Simulation summary

ZnCN$_2$ in I-42d by HSE06@PBE -> computed smallest direct gap 5.297 eV
Ba2Au3In4Ga in P-4m2, -0.5% biaxial strain in the (100) plane by PBEsol -> density of states within about 0.2 eV of the Fermi level 0.524 states/eV per atom, mean in-plane stress, positive in tension -0.507 GPa
Y$_2$PtZn in P4/mmm by r2SCAN -> formation energy -0.87 eV/atom
Cu$_3$AsTe$_4$ in Pmn2$_1$ by PBEsol -> volume 25.8 Å³/atom
Cs3NaSe4 in Immm by PBEsol+D3(BJ) (remark: doubtful: the gap is so narrow that the bands may be inverted) -> electron effective mass 0.30 m_e
Al$_2$B$_3$N$_3$P$_2$ in R3m by HSE06 -> computed band gap 0.00 eV
spinel CdAl$_2$O$_4$ in Fd-3m, pressure: 4 GPa by GLLB-SC -> electron effective mass 0.38 m_e
L10 TiRh by PBEsol -> density of states within about 0.2 eV of the Fermi level 1.217 states/eV per atom, mean Fermi velocity 3.664 10⁵ m/s
TiSSe in I2$_1$2$_1$2$_1$ by optB88-vdW -> volume 26.5 Å³/atom
CoRh6Au in P4/mmm by PBEsol (remark: not the ground state) -> computed band gap 0.00 eV
PtZn$_2$Ag$_2$ in Cm by PET-OMAD-S (machine-learned potential) -> volume 15.0 Å³/atom
In3GaPAs3 in P3m1 by PBE0 -> computed band gap 1.19 eV